Q: What does PET-MAD-S 1.6 (machine-learned potential) give for Ga4P3As [P3m1]?
A: The volume is 21 Å³/atom.

Task: estimate the GFN1-xTB (tight binding) result for SnSiGe2 [R3m] (+0.8% biaxial strain in the (0001) plane).
Answer: volume 26 Å³/atom